First-principles data

Within HSE, LaBS3 (Pna21) is found to have a net magnetic moment of 0.00 μB/atom.
NaCl (Cmcm) was studied in r²SCAN, where its net magnetic moment equals 0.00 μB/atom.
Within r²SCAN, Eu2HfO5 (Cc) is found to have a net magnetic moment of 1.50 μB/atom.
LiCaC2N (C2/m) was studied in GGA-PBEsol, where its net magnetic moment equals 0.00 μB/atom.
LiFeO2 (lithium iron(III) oxide) (P6222) was studied in r2SCAN+U, where its net magnetic moment equals 0.00 μB/atom.
TlScS2 (P-3m1) was studied in r²SCAN, where its net magnetic moment equals 0.00 μB/atom.
RbNaMoO4 (P21) was studied in r²SCAN, where its net magnetic moment equals 0.00 μB/atom.
Within r²SCAN, Ba2Pd15Ag2 (R-3m) is found to have a net magnetic moment of 0.00 μB/atom.
In2Al5P7 (P3) was studied in r²SCAN, where its net magnetic moment equals 0.00 μB/atom.
Within r2SCAN+rVV10, AgTe2Br (C2) is found to have a net magnetic moment of 0.00 μB/atom.
As2TeSe2 (R3m) was studied in r2SCAN+rVV10, where its net magnetic moment equals 0.00 μB/atom.
LiBeN (Pnma) was studied in HSE, where its net magnetic moment equals 0.00 μB/atom.
Cu2ScF7 (I4/mmm) was studied in r²SCAN, where its net magnetic moment equals 0.00 μB/atom.
Within r2SCAN+U, NaNiO2 (sodium nickel oxide) (I-42d) is found to have a net magnetic moment of 0.00 μB/atom.
Within r2SCAN+U, Mn2PtReF12 (R-3) is found to have a net magnetic moment of 0.00 μB/atom.
Within GGA-PBE, LaOsIr3B4 (P2) is found to have a net magnetic moment of 0.00 μB/atom.
Within r²SCAN, double perovskite Ba2MgTeO6 is found to have a net magnetic moment of 0.00 μB/atom.
Within r2SCAN+rVV10, YFe2Br (P-3m1) (remark: the magnetic order is undecided) is found to have a net magnetic moment of 1.08 μB/atom.
Within GGA-PBE, Be2Ge (Fm-3m) is found to have a net magnetic moment of 0.00 μB/atom.
K2WBr6 (I4/m) was studied in r2SCAN+rVV10, where its net magnetic moment equals 0.00 μB/atom.
ordered Hf0.5Zr0.5I2 (P2/m) was studied in GGA-PBE, where its net magnetic moment equals 0.00 μB/atom.
Li2CrO3 (Immm) was studied in HSE, where its net magnetic moment equals 0.33 μB/atom.
Within r²SCAN, K2LiGaF6 (Fm-3m) is found to have a net magnetic moment of 0.00 μB/atom.
Within HSE, RaBa3Ta2O9 (P-3m1) is found to have a net magnetic moment of 0.00 μB/atom.